DFT results

Hf4TiC5 (I4/m), (100) surface, 10.8 Å film by SG4 → work function Φ 3.66 eV
PdPt4Fe (110) (P4/mmm), film 3.9 angstroms in thickness by vdW-DF2 → work function Φ 5.39 eV
Ta6W5Ru (Immm) by DFT (PBEsol) (remark: doubtful: it relaxed to a cell whose proportions differ from the given one's by over 8%) → D(E) averaged from about 0.4 eV below to about 0.4 eV above EF 0.539 states/eV per atom
antifluorite magnesium methanide, Mg-site Nb (NbMg), 1 out of 32 by r²SCAN+D3(BJ) (remark: doubtful: the moment doesn't fit the electron count, so bands are partly filled on this k-mesh) → cell spin magnetic moment 2.778 Bohr magnetons, maximum local spin moment 0.966 Bohr magnetons